{"compound": "HfO2", "space_group": "Pca21", "system": "F on O's site next to interstitial H, in its lowest form at each charge", "method": "HSE06 hybrid DFT", "remark": "the pair may not be bound; it may have changed its form; not checked against measurements", "ε(+2/0) − E_VBM at -2% biaxial (001) strain [eV]": 3.732}
{"compound": "La-substituted rutile TiO2 with interstitial lithium (8-f.u. supercell, 1 La_Ti, 1 Li_i)", "system": "space group P1, lowest-energy configuration sampled, fully relaxed at zero pressure, a ≤ b in the parent rutile frame", "method": "r²SCAN+rVV10", "remark": "not checked against measurements; the rutile cell is partly reconstructed", "lattice constant a [Å]": 4.891, "length of lattice vector b [Å]": 4.987, "c-axis lattice constant [Å]": 3.023, "V per formula unit [Å³]": 36.44, "maximum deviation of the cell angles from 90° [deg]": 8.6}
{"compound": "the reaction CH3* → CH2* + H* on Mo(111)", "method": "optB88-vdW//rev-vdW-DF2", "remark": "not checked against measurements", "reaction energy with each species adsorbed separately [eV]": -0.07}
{"compound": "amorphous InGaZnO4 (a-InGaZnO4)", "system": "O atom (bonded to 1 In, 1 Ga and 2 Zn; 2.88 Å from the defect) at an O vacancy holding two H (charge 0; as two H on metals; the missing O was bonded to 1 Ga and 2 Zn; nearest metals Zn at 1.5 Å, Zn at 2.7 Å, Zn at 2.8 Å, Zn at 3.5 Å and Ga at 3.5 Å)", "method": "r2SCAN meta-GGA", "remark": "not checked against measurements; a learned potential made the glass; the structure isn't a minimum in HSE06; includes a lasting rearrangement of the glass; with the core hole its sign may differ", "initial-state contribution to the O 1s binding energy shift from the average over O atoms in the defect-free film [eV]": -0.34, "initial-state oxygen 1s core-electron binding energy minus that of the same atom without the defect [eV]": -0.53}
{"compound": "Au4Zr", "space_group": "Pnma", "system": "r²SCAN geometry, b < a < c setting", "method": "r²SCAN+SOC + Boltzmann transport with a constant mean free path", "remark": "the same calculation in r2SCAN missed its lab check", "ordinary Hall coefficient R_0 at 295 K in a weak field parallel to a (negative for electron-like carriers) [×10⁻¹⁰ m³/C]": -2.45, "ordinary low-field Hall coefficient R_H for B ∥ b at 295 K (negative for electrons) [×10⁻¹⁰ m³/C]": -2.34, "ordinary Hall coefficient R_0 in the low-field limit (T = 295 K, H ∥ c, negative for electrons) [×10⁻¹⁰ m³/C]": -1.74, "direction-averaged initial slope dρ_H/dB of the ordinary Hall resistivity at 295 K (negative if electron-like) [×10⁻¹⁰ m³/C]": -2.17}
{"compound": "dried amorphous SiO2, with strained, exposed Si and 1.4 free OH per nm²", "system": "C atom (bonded to 3 H and Al; one of 2 alike) of intact adsorbed AlMe3, coverage 0.69 per nm²", "method": "r²SCAN+rVV10", "remark": "one small patch, and a learned potential made the glass; the surface is metastable, as it has a lower form; partly dissociated, with a bond stretched by over 18%; at best metastable, as a reacted form is lower", "distance from C to its nearest bonded H neighbour [Å]": 1.09, "max. C-H bond distance [Å]": 1.10, "r(C-Al) [Å]": 1.94, "Δz above the uppermost heavy atom of the adsorbate-free surface [Å]": 2.1}
{"compound": "I⁻ + LaI(OH)⁺ ion-pair channel of gas-phase LaI2(OH) under electron impact", "method": "PBE0-D3(BJ)//ωB97X-D3(BJ)", "remark": "not checked against measurements", "reaction threshold energy from thermochemistry at 0 K [eV]": 6.40}
{"compound": "TiN(111), with a full layer of NH in the places of the next N", "system": "reaction N-TiCl3* + NH3 → N-TiCl2(NH2)* + HCl (co-reactant's ligand exchange; following N-H* + TiCl4 → N-TiCl3* + HCl; the grafted Ti is bonded to one N and two NH of the surface), 0.93 nm² simulation cell", "method": "r²SCAN+rVV10", "remark": "this method missed its lab check on barriers; a lower path may exist", "E_a (relative to the adsorbed state) [eV]": 1.60, "transition-state energy relative to the separated reactants [eV]": 0.93, "reverse barrier from the adsorbed products [eV]": 0.10, "overall reaction barrier, maximum energy rise from any state to a subsequent state, including product desorption [eV]": 1.78}